Computed values

- WNb (Cmmm): PET-OMat-S (machine-learned potential) VRH shear modulus G 61.54 GPa, VRH Young's modulus 169.5 GPa, ν_VRH 0.377, speed of sound (longitudinal, polycrystalline) 4.817 km/s, v_t (polycrystal) 2.139 km/s, elastic-constant Debye temperature T_D 279.0 K
- InN₄Y₃ (I4/mmm, tetragonal): PET-OMAD-S (machine-learned potential) VRH shear modulus G 101.0 GPa, VRH Young's modulus 249.2 GPa, c11 299.8 GPa, c12 79.13 GPa, c13 91.73 GPa, c33 281.7 GPa
- Cd4SnSeTe4 (R3m): PET-OMAD-S (machine-learned potential) VRH shear modulus G 22.05 GPa, VRH Young's modulus 57.83 GPa, c11 80.33 GPa, c12 34.23 GPa, c13 40.24 GPa, c33 70.27 GPa
- zinc-blende SiGe (F-43m): GFN1-xTB (tight binding) VRH shear modulus G 38.74 GPa, VRH Young's modulus 99.38 GPa, energy relative to the P6̄m2 phase 1.70 meV per atom, ν_VRH 0.283, Vickers hardness H_V from an empirical formula 5.849 GPa
- MgZnO2 (P3m1): MACE-MPA-0 (machine-learned potential) VRH shear modulus G 43.45 GPa, VRH Young's modulus 116.9 GPa, c11 194.5 GPa, c12 107.1 GPa, c13 90.06 GPa, c33 173.7 GPa
- Al₂GaSb₃ (P3m1, trigonal): r²SCAN VRH shear modulus G 32.83 GPa, VRH Young's modulus 82.12 GPa, c11 103.8 GPa, c12 33.34 GPa, c13 27.17 GPa
- FePt₅ (P3̄m1, trigonal): SevenNet-l3i5 (machine-learned potential) VRH shear modulus G 68.47 GPa, VRH Young's modulus 184.9 GPa, c11 363.1 GPa, c12 188.3 GPa, c13 121.5 GPa, c33 290.1 GPa
- AlAs₂Ga₂P (I4̄m2, tetragonal): PET-OMAD-S+D3(BJ) (machine-learned potential) VRH shear modulus G 38.14 GPa, VRH Young's modulus 97.99 GPa, c11 136.5 GPa, c12 32.88 GPa, c13 58.82 GPa, c33 108.3 GPa